Formula  Space group  System  Theory  Remark  Result  lab value
copper  -  -  LDA  doubtful  modulus of rigidity (Hill average) 65.59 GPa; Young's modulus (Voigt–Reuss–Hill average) 177.5 GPa; elastic stiffness constant C11 246.2 GPa; elastic stiffness constant C12 178.8 GPa; elastic stiffness constant C44 102.2 GPa; VRH Poisson's ratio 0.353  shear modulus = 45.5 GPa (polycrystal, 291 K, worked, oscillation method), Young's modulus = 125 GPa (fcc, 298 K), C11 = 168.3 GPa (single crystal, 298 K), C12 = 122 GPa (cubic, 298 K), C44 = 75.7 GPa (fcc), Poisson's ratio = 0.35 (fcc)
ordered Sc0.5In0.5N  P4/mmm, No. 123  -  PBE  -  modulus of rigidity (Hill average) 110.7 GPa; Young's modulus (Voigt–Reuss–Hill average) 275.0 GPa; elastic stiffness constant C11 353.9 GPa; elastic stiffness constant C12 65.98 GPa; elastic stiffness constant C13 120.5 GPa  -
SiTa  P6_3/mmc, No. 194  -  SevenNet-l3i5 (machine-learned potential)  doubtful: it relaxed to a cell whose proportions differ from the given one's by over 8%  modulus of rigidity (Hill average) 77.95 GPa; Young's modulus (Voigt–Reuss–Hill average) 204.3 GPa; elastic stiffness constant C11 224.1 GPa; elastic stiffness constant C12 118.0 GPa; elastic stiffness constant C13 179.9 GPa; elastic stiffness constant C33 303.6 GPa  -
HfTi3CN3  R3m, No. 160  -  PET-OMat-S (machine-learned potential)  -  modulus of rigidity (Hill average) 160.1 GPa; Young's modulus (Voigt–Reuss–Hill average) 397.3 GPa; elastic stiffness constant C11 464.1 GPa; elastic stiffness constant C12 147.4 GPa; elastic stiffness constant C13 156.3 GPa; elastic stiffness constant C33 448.9 GPa  -
LiSbS2  P-3m1  -  PET-MAD-S 1.6+D3(BJ) (machine-learned potential)  -  modulus of rigidity (Hill average) 28.24 GPa; Young's modulus (Voigt–Reuss–Hill average) 70.79 GPa; elastic stiffness constant C11 97.38 GPa; elastic stiffness constant C12 31.02 GPa; elastic stiffness constant C13 21.70 GPa; elastic stiffness constant C33 88.21 GPa  -
Hf2CrN3  P-3m1  -  PET-OMat-S (machine-learned potential)  not the ground state  modulus of rigidity (Hill average) 143.8 GPa; Young's modulus (Voigt–Reuss–Hill average) 361.5 GPa; elastic stiffness constant C11 460.6 GPa; elastic stiffness constant C12 149.2 GPa; elastic stiffness constant C13 170.7 GPa; elastic stiffness constant C33 343.9 GPa  -
BAlNAs  Pmc2_1, No. 26  lattice fixed to that of BAlNP  PBEsol  -  modulus of rigidity (Hill average) 44.29 GPa; Young's modulus (Voigt–Reuss–Hill average) 123.8 GPa; VRH Poisson's ratio 0.398; isotropic aggregate VP 7.554 km/s; polycrystalline transverse sound velocity 3.114 km/s  -
pyrochlore Mn2Lu2O7  -  -  PBEsol  -  modulus of rigidity (Hill average) 117.8 GPa; Young's modulus (Voigt–Reuss–Hill average) 299.5 GPa; elastic stiffness constant C11 375.4 GPa; elastic stiffness constant C12 139.7 GPa; elastic stiffness constant C44 117.8 GPa; largest atomic spin magnetic moment 2.449 Bohr magnetons  -
Ga2GeSiO7  Cm, No. 8  -  SevenNet-0 (machine-learned potential)  -  modulus of rigidity (Hill average) 53.37 GPa; Young's modulus (Voigt–Reuss–Hill average) 140.5 GPa; VRH Poisson's ratio 0.316; isotropic aggregate VP 6.552 km/s; polycrystalline transverse sound velocity 3.400 km/s; θD^el 501.7 K  -
ZrW2TiSi4  Pmm2, No. 25  -  SevenNet-l3i5 (machine-learned potential)  -  modulus of rigidity (Hill average) 46.00 GPa; Young's modulus (Voigt–Reuss–Hill average) 123.6 GPa; VRH Poisson's ratio 0.343; isotropic aggregate VP 4.885 km/s; polycrystalline transverse sound velocity 2.386 km/s; θD^el 317.3 K  -
Pb2SnCdLi2  R3m, No. 160  -  MACE-MPA-0 (machine-learned potential)  -  modulus of rigidity (Hill average) 7.04 GPa; Young's modulus (Voigt–Reuss–Hill average) 19.51 GPa; elastic stiffness constant C11 38.91 GPa; elastic stiffness constant C12 22.41 GPa; elastic stiffness constant C13 22.08 GPa; elastic stiffness constant C33 48.27 GPa  -
ZrSi5N8  I-4, No. 82  -  GFN1-xTB (tight binding)  doubtful: the cell is unstable against strain in DFT  modulus of rigidity (Hill average) 59.36 GPa; Young's modulus (Voigt–Reuss–Hill average) 161.6 GPa; elastic stiffness constant C11 249.5 GPa; elastic stiffness constant C12 183.8 GPa; elastic stiffness constant C13 160.9 GPa; elastic stiffness constant C33 242.0 GPa  -
cubic diamond (carbon)  -  -  LDA  -  modulus of rigidity (Hill average) 550.6 GPa; Young's modulus (Voigt–Reuss–Hill average) 1183 GPa; total energy with respect to the R-3m structure -23.13 meV/atom; VRH Poisson's ratio 0.074; empirically estimated Vickers hardness 83.15 GPa  shear modulus = 535 GPa (diamond, Voigt-Reuss-Hill average), Young's modulus = 1000 GPa (diamond, type IIa), Poisson's ratio = 0.07 (diamond, 298 K), Knoop hardness = 7000 kgf/mm² (diamond, 298 K)
Fe4Ru  Fmmm, No. 69  -  MACE-MPA-0 (machine-learned potential)  -  modulus of rigidity (Hill average) 72.56 GPa; Young's modulus (Voigt–Reuss–Hill average) 195.0 GPa; VRH Poisson's ratio 0.344; isotropic aggregate VP 5.945 km/s; polycrystalline transverse sound velocity 2.900 km/s; θD^el 418.1 K  -
cubic cesium lead iodide  -  -  AM05  -  modulus of rigidity (Hill average) 7.02 GPa; Young's modulus (Voigt–Reuss–Hill average) 18.32 GPa; elastic stiffness constant C11 37.76 GPa; elastic stiffness constant C12 4.49 GPa; elastic stiffness constant C44 3.59 GPa  -
ordered ZnSe0.75Te0.25  Pmm2, No. 25  -  LDA  -  modulus of rigidity (Hill average) 29.80 GPa; Young's modulus (Voigt–Reuss–Hill average) 77.79 GPa; VRH Poisson's ratio 0.305; isotropic aggregate VP 4.350 km/s; polycrystalline transverse sound velocity 2.303 km/s  -